DFT (r2SCAN) run on MgVRu2 in P4/mmm, #123, neutral Mg on the vanadium site (Mg_V), 32 atoms per supercell finished: average outward displacement of the defect's nearest neighbors = 0.065 Å, max. displacement of host atoms = 0.068 Å
DFT (r2SCAN) run on Pb6SnSSe6 in Cm, #8, neutral Se vacancy (VSe) (site 2 of 6), 42 atoms per supercell finished: average outward displacement of the defect's nearest neighbors = -0.114 Å, max. displacement of host atoms = 0.195 Å
DFT-PBEsol run on Ba2GaAsP in Pmmn, #59, neutral Ga on the As site (GaAs), 30 atoms per supercell finished: average outward displacement of the defect's nearest neighbors = -0.135 Å, max. displacement of host atoms = 0.135 Å
DFT (r2SCAN) run on YAlSn2 in P4/mmm, #123, neutral Y on the Sn site (YSn), 32 atoms per supercell finished: average outward displacement of the defect's nearest neighbors = 0.020 Å, max. displacement of host atoms = 0.205 Å
DFT (r2SCAN) run on Y6As3TeS2 in C2/m, #12, neutral As vacancy (VAs) (site 2 of 2), 36 atoms per supercell finished: average outward displacement of the defect's nearest neighbors = 0.082 Å, max. displacement of host atoms = 0.139 Å
hybrid DFT (HSE06) run on MgZn3O4 in Cmmm, neutral Zn-on-Mg antisite, 32-atom cell finished: average outward displacement of the defect's nearest neighbors = 0.024 Å, max. displacement of host atoms = 0.025 Å
DFT (r2SCAN) run on Cd2Zn2S3Se in R3m, neutral S-on-Se antisite, 32-atom cell finished: average outward displacement of the defect's nearest neighbors = -0.078 Å, max. displacement of host atoms = 0.080 Å
DFT (r2SCAN) run on SrYZn2Ga2 in P-3m1, #164, neutral Ga on the Zn site (GaZn), 24 atoms per supercell finished: average outward displacement of the defect's nearest neighbors = 0.025 Å, max. displacement of host atoms = 0.046 Å
DFT (r2SCAN) run on ZrTa2Ir9 in P4/mmm, #123, neutral Ir vacancy (VIr) (site 2 of 4), 24 atoms per supercell finished: average outward displacement of the defect's nearest neighbors = -0.021 Å, max. displacement of host atoms = 0.063 Å
DFT (r2SCAN) run on Ba3Ti2PbO9 in Amm2, #38, neutral Ba vacancy (VBa) (site 2 of 2), 30 atoms per supercell finished: average outward displacement of the defect's nearest neighbors = 0.033 Å, max. displacement of host atoms = 0.121 Å
DFT (r2SCAN) run on MgLa2Cu2 in P4/mbm, #127, neutral Cu vacancy (VCu), 30 atoms per supercell (remark: doubtful: the result may have an error that comes from the set-up or the analysis) finished: average outward displacement of the defect's nearest neighbors = 0.059 Å
DFT-PBEsol run on Sn2GeSiO8 in P2/m, #10, neutral Si on the Sn site (SiSn), 48 atoms per supercell finished: average outward displacement of the defect's nearest neighbors = -0.197 Å, max. displacement of host atoms = 0.226 Å
DFT (r2SCAN) run on HfTi2C in Cmmm, #65, neutral Ti vacancy (VTi), 36 atoms per supercell finished: average outward displacement of the defect's nearest neighbors = 0.075 Å, max. displacement of host atoms = 0.167 Å
DFT (r2SCAN) run on Sc6As3PS2 in C2/m, #12, neutral S on the As site (SAs) (site 1 of 2), 36 atoms per supercell finished: average outward displacement of the defect's nearest neighbors = 0.001 Å, max. displacement of host atoms = 0.016 Å
DFT (r2SCAN) run on Au4AgCu2Sn5 in P3m1, #156, neutral Au vacancy (VAu) (site 4 of 4), 36 atoms per supercell finished: average outward displacement of the defect's nearest neighbors = -0.102 Å, max. displacement of host atoms = 0.111 Å
DFT (r2SCAN) run on V2AlN in P6_3/mmc, #194, neutral vanadium vacancy (Vac_V), 32 atoms per supercell finished: average outward displacement of the defect's nearest neighbors = -0.018 Å, max. displacement of host atoms = 0.079 Å
DFT (r2SCAN) run on AuAgCuIn in P3m1, #156, neutral Ag vacancy (VAg), 36 atoms per supercell finished: average outward displacement of the defect's nearest neighbors = 0.000 Å
DFT (r2SCAN) run on MgSiO3 (magnesium metasilicate) in Imm2, #44, neutral Mg on the Si site (MgSi) (site 1 of 2), 30 atoms per supercell finished: average outward displacement of the defect's nearest neighbors = 0.158 Å, max. displacement of host atoms = 0.221 Å
DFT-PBEsol run on Na5PuO6 in C2/m, neutral Pu-on-Na antisite defect (site 2 of 3), 36-atom simulation cell finished: average outward displacement of the defect's nearest neighbors = -0.275 Å, max. displacement of host atoms = 0.354 Å
DFT (r2SCAN) run on Ru7IrSi8 in Fmmm, neutral Ir-on-Si antisite (next to 1 Ir, 7 Ru and 6 Si), 32-atom cell finished: average outward displacement of the defect's nearest neighbors = 0.024 Å, max. displacement of host atoms = 0.087 Å
DFT (r2SCAN) run on AuAlS2 in P4_2/m, #84, neutral Al vacancy (VAl), 32 atoms per supercell finished: average outward displacement of the defect's nearest neighbors = 0.070 Å, max. displacement of host atoms = 0.238 Å
DFT (r2SCAN) run on Sr2Pd4AuGa3 in P-4m2, neutral Sr vacancy, 30-atom cell finished: average outward displacement of the defect's nearest neighbors = -0.099 Å, max. displacement of host atoms = 0.768 Å
DFT (r2SCAN) run on Ti4CoZn3 in P4/mmm, #123, neutral Co on the Zn site (CoZn) (next to 8 Ti and 6 Zn), 32 atoms per supercell finished: average outward displacement of the defect's nearest neighbors = -0.036 Å, max. displacement of host atoms = 0.083 Å
DFT (r2SCAN) run on Mn2NiGe in P4/mmm, #123, neutral Mn on the Ge site (MnGe), 32 atoms per supercell finished: average outward displacement of the defect's nearest neighbors = 0.029 Å, max. displacement of host atoms = 0.093 Å